Simulation summary

[RPBE//rev-vdW-DF2] scission of surface-bound CH2C(C)O into surface-bound CH2CO and a carbon adatom on Ru(10-15): activation barrier from the adsorbed reactant = 1.39 eV
[rev-vdW-DF2] the reaction Al(acac)(CH3)2* → Al(CH3)2* + acac* on Mo(111), acac: acetylacetonate (remark: this method missed its lab check; the barrier may be far too high, as the path may not begin at the reactant's lowest pose): activation barrier from the adsorbed reactant = 0.44 eV, energy of the transition state relative to the gas-phase reactant = -2.60 eV